First-principles data

DFT (r2SCAN) run on Cs2PdHg2H4 (I4/mmm) finished: electron DOS effective mass = 1.2 mₑ, electron effective density of states (Nc) at 300 K = 3.5e+19 per cm³, energy separation to the next conduction band = 0.63 eV, effective mass of a hole (m*_h) = 0.13 mₑ, hole DOS effective mass = 1.9 mₑ, N_V (300 K) = 6.8e+19 per cm³
DFT (r2SCAN) run on Li2Ag4InGa (P4/mmm) finished: resistivity–mean free path product along the worst axis = 11.3 ×10⁻¹⁶ Ω m²
DFT (r2SCAN) run on LaNiAl (C2/m, monoclinic) finished: elastic constant C11 = 104 GPa, elastic constant C12 = 51.9 GPa, elastic constant C13 = 31.9 GPa, elastic constant C22 = 141 GPa, elastic constant C23 = 45.6 GPa, elastic constant C33 = 121 GPa
hybrid DFT (HSE06) run on Rb2TmYSe4 (P2/m, monoclinic) (remark: 4f levels left out) finished: calculated direct band gap = 2.75 eV
r2SCAN with spin–orbit coupling run on ordered TlBr0.8Cl0.2 (Immm, orthorhombic) finished: hole-band spin splitting = 0.00 meV, linear spin-splitting coefficient for holes = 0.00 eV Å, conduction-electron spin splitting = 0.00 meV, spin-splitting parameter α of the conduction band = 0.00 eV Å
DFT (r2SCAN) run on PdPt5Sb2 (Pbam, orthorhombic) finished: density of states at the Fermi level with spin-orbit coupling = 0.49 per eV per atom
DFT (r2SCAN) run on La5Au2Sn (I4/mcm, tetragonal) finished: avg. Bader vol. (La) = 27.3 Å³, avg. Bader vol. (Au) = 34.1 Å³, avg. Bader vol. (Sn) = 44.0 Å³
DFT (r2SCAN) run on ZrFe4Rh (F-43m) finished: electric field gradient V_zz at Zr = 0.00 ×10²¹ V/m², electric field gradient V_zz at Fe = -6.30 ×10²¹ V/m², asymmetry parameter of the electric field gradient at Fe = 0.00, electric field gradient V_zz at Rh = 0.00 ×10²¹ V/m²
hybrid DFT (HSE06) run on Ta2TeSe8 (I422, tetragonal) finished: calculated bandgap energy = 0.00 eV
DFT (r2SCAN) run on MgPd4 (I4/m, tetragonal) finished: electric field gradient V_zz at Mg = 0.04 ×10²¹ V/m², asymmetry parameter of the electric field gradient at Mg = 0.00, magnitude of the Mg quadrupole coupling constant = 0.201 MHz, highest ν_NQR(Mg) = 0.060 MHz, electric field gradient V_zz at Pd = 1.81 ×10²¹ V/m², asymmetry parameter of the electric field gradient at Pd = 0.33
hybrid DFT (HSE06) run on KCmTe2 (R-3m, rhombohedral) finished: calculated direct band gap = 1.98 eV, calculated band-gap energy (incl. SOC) = 1.72 eV
r2SCAN+rVV10 shifted to the HSE06 gap run on SnH3SBr3 (Pmc21) finished: refractive index at 589 nm for light polarized along a = 2.81, index of refraction along b at a wavelength of 589 nm = 2.52, refractive index along the c axis at 589 nm = 2.54